First-principles data

crystal & case & theory & remark & result \\
\hline
Si(111) with one chemisorbed chlorine atom on every atop site & recoil ejection of Cl from the surface, velocity given to the outermost Cl atom at 50° from the outward normal, random unshadowed azimuth, 1 Cl-Si bond to the surface, 1.15 nm² cell, T = 0 K & r2SCAN+rVV10 on r2SCAN geometries & the same calculation in r2SCAN missed its lab check on differences between elements' cohesive energies & energy required to fully detach neutral Cl without re-optimisation of any atomic positions 4.17 eV \\
F-modified Al(111) (14.5 F nm⁻² added to the bare surface) & recoil ejection of AlF from the surface, kick away from the surface along its normal, on AlF as a whole, 1 Al-Al and 4 Al-F anchoring bonds, Al 1.46 Å below the topmost atom, 0.83 nm² cell, 0 K & DFT (r2SCAN) & this method missed its lab check on differences between elements' cohesive energies & unrelaxed removal energy of neutral AlF (all atoms fixed) 8.13 eV \\
initially bare Mo(100), then modified (added N: 10.1 per nm²) & recoil ejection of N from the surface, kick along the outward normal to the N atom, which has 5 N-Mo bonds to the surface and is outermost, 0.79 nm² cell at 0 K & DFT (r2SCAN) & this method missed its lab check on differences between elements' cohesive energies & energy required to fully detach neutral N without re-optimisation of any atomic positions 7.36 eV \\
amorphous HfO2 with 6.7 OH per nm², then modified (added HF: 1.7 per nm²) & recoil ejection of HfF(OH) from the surface, recoil group: whole HfF(OH), direction: outward normal, Hf-O bonds to surface: 4, depth of group's Hf below highest atom: 2.06 Å, cell: 1.19 nm², temperature: 0 K & HSE06 on r2SCAN geometries & not checked against measurements; a learned potential made the glass & unrelaxed removal energy of neutral HfF(OH) (all atoms fixed) 15.88 eV \\
non-crystalline Al$_{2}$O$_{3}$ with OH, rearranged, then with added HF at an areal density of 7.2 nm⁻² & recoil ejection of AlF2 from the surface, outward normal recoil of the whole AlF$_{2}$ group, 1 Al-O and 2 Al-F bonds to the surface, Al 1.99 Å below the highest atom, 1.11 nm² cell at 0 K & r2SCAN+rVV10 on r2SCAN geometries & not checked against measurements; a learned potential made the glass & unrelaxed removal energy of neutral AlF$_{2}$ (all atoms fixed) 9.83 eV \\
initially bare Cu(111), then modified (added H: 6.1 per nm²) & recoil ejection of Cu from the surface, kick along the outward normal to the Cu atom, which has 9 Cu-Cu and 2 Cu-H bonds to the surface and lies 0.94 Å below the highest atom, 0.66 nm² cell at 0 K & DFT (r2SCAN) & this method missed its lab check on differences between elements' cohesive energies & energy required to fully detach neutral Cu without re-optimisation of any atomic positions 5.05 eV \\
SiO$_{2}$ (α-cristobalite) (101) having 4.9 F per nm², with HF added at 0.6 per nm² & recoil ejection of SiF(OH) from the surface, recoil group: whole SiF(OH), direction: outward normal, Si-O bonds to surface: 2, depth of group's Si below highest atom: 1.47 Å, cell: 1.63 nm², temperature: 0 K & HSE06 on r2SCAN geometries & not checked against measurements & unrelaxed removal energy of neutral SiF(OH) (all atoms fixed) 10.50 eV \\
p(2×2)-reconstructed Ge(100) slab (initially adsorbate-free, tilted dimers) with HF added at an areal density of 1.6 nm⁻² & recoil ejection of H from the surface, H knocked outward at 0° to the surface normal, starting 0.15 Å below the highest atom, 1 H-Ge bond to the substrate, 1.28 nm² supercell at 0 K & RPBE on r2SCAN geometries & the same calculation in r2SCAN missed its lab check on differences between elements' cohesive energies & energy required to fully detach neutral H without re-optimisation of any atomic positions 2.91 eV \\